{"formula": "NbWReS6", "case": "sheet, +1% uniaxial strain in its plane, at right angles to a shortest lattice vector", "xc": "GGA-PBE", "E_vac − E_VBM [eV]": 5.7}
{"formula": "TiNbAl2", "sg": "P3m1", "xc": "SCAN", "DOS within ~0.4 eV of E_F [states/eV per atom]": 0.793}
{"formula": "Hf3TiB4", "sg": "Cmmm", "case": "at 3 GPa", "xc": "GGA-PBEsol", "DOS within ~0.2 eV of E_F [states/eV per atom]": 0.521}
{"formula": "CuSb4", "sg": "Ccce", "xc": "DFT-LDA", "average volume per atom [Å³ per atom]": 24}